Computed values

According to LAK on r2SCAN geometries, an O atom (bonded to 1 Ga and 2 Zn; 3.36 Å from the defect) at interstitial H (charge -1; as a hydroxyl; nearest metals Ga at 2.5 Å, Zn at 2.7 Å, In at 3.0 Å, In at 3.2 Å and Zn at 3.6 Å) in amorphous-phase InGaZnO4 (remark: such values missed their lab check; a learned potential made the glass; metals trap two of the electrons, and in HSE06 such forms are almost never as stable as charge +1; includes a lasting rearrangement of the glass) has a ¹⁷O quadrupolar coupling constant C_Q of -2.77 MHz. According to r²SCAN, an O atom (bonded to 3 In and 1 Zn; 2.75 Å from the defect) at an O vacancy holding one H (charge -1; as H on metal; the missing O was bonded to 3 In and 1 Zn; nearest metals In at 1.7 Å, Zn at 2.1 Å, In at 2.5 Å, In at 2.6 Å and In at 3.4 Å) in In-Ga-Zn oxide (amorphous, 5:1:3 metal atomic ratio) (remark: such values missed their lab check; a learned potential made the glass; it may ionize in a larger cell; metals trap two of the electrons, and in HSE06 such forms are almost never as stable as charge +1; the sign means little, as η is near 1) has a ¹⁷O quadrupolar coupling constant C_Q of -2.49 MHz and a quadrupolar asymmetry parameter η_Q of 0.91. At the LAK on r2SCAN geometries level, an O atom (bonded to 4 In; 3.59 Å from the defect) at interstitial H (charge -1; as a hydroxyl; nearest metals Zn at 2.3 Å, Zn at 2.4 Å, In at 2.5 Å, In at 2.7 Å and In at 3.3 Å) in In-Ga-Zn oxide (amorphous, 2:1:2 metal atomic ratio) (remark: such values missed their lab check; a learned potential made the glass; metals trap two of the electrons, and in HSE06 such forms are almost never as stable as charge +1; includes a lasting rearrangement of the glass) shows a ¹⁷O quadrupolar coupling constant C_Q of 2.13 MHz. At the HSE06 on r2SCAN geometries level, an O atom (bonded to 1 In and 3 Ga at 1.86 to 2.33 Å) in amorphous In-Ga-Zn oxide (In:Ga:Zn = 2:1:3) (defect-free, quenched sample 1) (remark: such values missed their lab check; a learned potential made the glass; the sign means little, as η is near 1) shows a ¹⁷O quadrupolar coupling constant C_Q of 2.71 MHz. According to HSE06 on r2SCAN geometries, an O atom (bonded to 1 In, 1 Ga and 2 Zn; 2.53 Å from the defect) at an O vacancy (charge 0; the missing O was bonded to 1 In and 2 Ga; nearest metals Ga at 1.5 Å, Ga at 1.6 Å, In at 2.7 Å, Zn at 3.3 Å and In at 3.5 Å) in In-Ga-Zn oxide (amorphous, 1:3:2 metal atomic ratio) (remark: such values missed their lab check; a learned potential made the glass) has a ¹⁷O quadrupolar coupling constant C_Q of 2.50 MHz. According to LAK on r2SCAN geometries, an O atom (bonded to 1 In and 2 Ga; 2.69 Å from the defect) at an O vacancy holding two H (charge 0; as two H on metals; the missing O was bonded to 3 Ga; nearest metals Ga at 1.8 Å, Ga at 2.0 Å, Ga at 2.4 Å, Ga at 2.8 Å and Zn at 3.2 Å) in amorphous In-Ga-Zn oxide (In:Ga:Zn = 1:4:1) (remark: such values missed their lab check; a learned potential made the glass) has a ¹⁷O quadrupolar coupling constant C_Q of 5.56 MHz. According to HSE06 on r2SCAN geometries, an O atom (bonded to 1 In and 2 Ga; 2.22 Å from the defect) at interstitial H (charge -1; as a hydroxyl; nearest metals Ga at 2.7 Å, In at 2.7 Å, In at 2.8 Å, In at 2.9 Å and In at 3.1 Å) in In-Ga-Zn oxide (amorphous, 2:2:1 metal atomic ratio) (remark: such values missed their lab check; a learned potential made the glass; metals trap two of the electrons, and in HSE06 such forms are almost never as stable as charge +1) has a ¹⁷O quadrupolar coupling constant C_Q of 5.39 MHz.